First-principles data

We ran DFT-PBEsol on NiTi2W (P4/mmm) (remark: without LO-TO splitting) and found that its top optical phonon is 311 cm-1.
When a nanosheet of BrClO2Sc2 is calculated with r²SCAN+D3(BJ) (remark: doubtful), the ionization energy is 7.74 eV.
We ran r²SCAN+rVV10 on the (10-11) surface of Co6W7 (R-3m) (4.1 Å film) and found that its density of states within about 0.2 eV of the Fermi level is 1.365 states/eV per atom.
When silicon carbide (P42/mnm) is calculated with GFN1-xTB (tight binding), the mean electron mass is 0.51 m_e. As measured, SiC (α, wurtzite, P63mc) has an electron mass of 0.6 m_e.
We ran DFT (r2SCAN) on a neutral manganese-on-rhodium antisite (MnRh) (site 1 of 2) in Al2FeMnRh2Ti2 (P-4m2) (32-atom cell) (remark: doubtful) and found that its density of states within about 0.4 eV of the Fermi level is 0.436 states/eV per atom, its spin polarisation near the Fermi level is -72.00 %, its net spin moment of the cell is 5.892 μB and its largest spin moment on one atom is 2.311 μB.
When a sheet of Pt3TeS4Se (R3) (1 layer) is calculated with vdW-DF-cx (remark: doubtful), the electron affinity is 4.03 eV.
When the (110) surface of In2Sn (C2/m) (8.4 Å film) is calculated with MS-B86bl, the calculated band gap is 0.00 eV.
We ran DFT-PBEsol on S substituting for O (next to 2 Zr) in Ruddlesden-Popper Ba2ZrO4 (I4/mmm) (1 in 20) and found that its calculated widest gap near the Fermi level is 2.740 eV and its calculated gap between filled and empty levels is 2.740 eV.
We ran rVV10 on a sheet of Ta2TiPt2Se10 (Cm) (1 layer) and found that its cleavage energy is 0.48 J/m2.
When indium on the niobium site (InNb) in NbPt2 (Immm) (1 in 9) is calculated with r²SCAN+SOC (remark: doubtful: it includes the strain energy of another functional's geometry), the substitution energy is 1.76 eV.
When phosphorus on the sulfur site (PS) (next to 1 Ti and 2 Zr) in a sheet of S8TiZr3 (1 in 24) is calculated with r²SCAN+SOC (remark: doubtful: it includes the strain energy of another functional's geometry), the substitution energy is 2.87 eV.
We ran HSE12 on SiTi2 (I4/mcm) and found that its density of states within about 0.4 eV of the Fermi level is 0.309 states/eV per atom.
We ran r²SCAN+SOC on the (10-10) surface of InNTi2 MAX phase (10.6 Å film) and found that its density of states within about 0.2 eV of the Fermi level is 0.834 states/eV per atom.
We ran BLYP on potassium on the cesium site (KCs) (site 1 of 2) in Cs3F6Rh (R-3) (1 in 9) (remark: doubtful: it relaxed to a cell whose proportions differ from the given one's by over 8%) and found that its substitution energy is -0.17 eV.
We ran PET-OMat-S (machine-learned potential) on the (110) surface of La4Ir2Rh (C2/m) (12.2 Å film) and found that its surface energy is 0.83 J/m2.
We ran DFT-PBEsol on the (111) surface of AgPd3 (Pm-3m) (9.0 Å film) and found that its work function is 5.20 eV.
When Bi substituting for Mg in Mg2Sc3MnS8 (R-3m) (1 in 4) is calculated with r²SCAN+rVV10, the substitution energy is 2.85 eV.
When the (110) surface of Sc3AuGa2 (P4/mmm) (4.8 Å film) is calculated with SOGGA, the surface energy is 1.43 J/m2.
When Pt5NiCu4 (P4/mmm) is calculated with EAM (force field), the lowest optical phonon at the zone centre (negative if imaginary) is 39.52 cm⁻¹.
We ran DFT (r2SCAN) on HfPRh (P31m) and found that its lattice constant a is 6.451 Å and its lattice constant c is 3.757 Å.
When a sheet of VSnS4 (P2/c) (1 layer) is calculated with r²SCAN+D3(BJ), the net moment is 0.17 μB/atom.
When CoNi4Pt4 (I4/mmm) is calculated with DFT-PBEsol, the calculated band gap is 0.00 eV.
We ran GFN1-xTB (tight binding) on indium on the germanium site (InGe) (site 1 of 4) in C2Ge3 (I-4m2) (16.7% In) and found that its density of states within about 0.4 eV of the Fermi level is 0.207 states/eV per atom.
When cadmium on the indium site (CdIn) in CHf2InTi (P2/m) (1 in 6) is calculated with PET-OMat-S (machine-learned potential), the substitution energy is 0.23 eV.
We ran hybrid DFT (HSE06) on the (110) surface of SnGe3 (Pmm2) (3.5 Å film, hydrogen-capped) and found that its calculated smallest direct gap is 3.572 eV.
When the (11-20) surface of TaNb2WC4 (R3m) (4.7 Å film) is calculated with r²SCAN+SOC (remark: doubtful: it includes the strain energy of another functional's geometry), the surface energy is 3.15 J/m2.
We ran SOGGA on a neutral vacant titanium site (VTi) in Ag2K2Se4Ti (C222) (36-atom cell) (remark: doubtful: the moment doesn't fit the electron count, so bands are partly filled on this k-mesh) and found that its net spin moment of the cell is 2.612 μB and its largest spin moment on one atom is 0.288 μB.
We ran DFT-PBEsol on GaSr3Zn3 (P-1) and found that its bulk modulus is 34 GPa.
When Ca2N5W2 (C2/m) is calculated with DFT-PBEsol, the energy of formation is -0.86 eV/atom.
We ran DFT (r2SCAN) on Y substituting for V in rutile VO2 (P42/mnm) (1 in 8) and found that its lattice constant a is 4.580 Å, its lattice constant c is 2.943 Å, its mean distance from the doped site to its 6 nearest neighbours is 2.199 Å and its change in volume per atom is 5.809 %.
We ran DFT-PBEsol on the (010) surface of Cd5STe4 (Cm) (4.5 Å film) and found that its calculated band gap is 2.02 eV.
We ran DFT (r2SCAN) on As substituting for Ge in GaGe2Bi (I-42d) (1 in 16) and found that its lattice constant a is 6.042 Å, its lattice constant c is 12.11 Å, its mean distance from the doped site to its 4 nearest neighbours is 2.664 Å and its change in volume per atom is 0.524 %.